Crystal; Symmetry; System; Method; Result
CoPd5Si3; I-4m2; -; PBEsol; lowest zone-centre optic mode frequency (negative when imaginary) 86.09 cm⁻¹
TaCl3Br; C2/m, no. 12; -; rVV10; lowest zone-centre optic mode frequency (negative when imaginary) 34.99 cm⁻¹
InYAl2N4; P3m1, no. 156; under biaxial strain of +3% in the (0001) plane; PBEsol; "lowest zone-centre optic mode frequency (negative when imaginary) 64.92 cm⁻¹; average ε∞ 6.462; directionally averaged long-wavelength refractive index 2.542"
SrPdCuZn; R3m, no. 160; -; HSE06; lowest zone-centre optic mode frequency (negative when imaginary) 67.97 cm⁻¹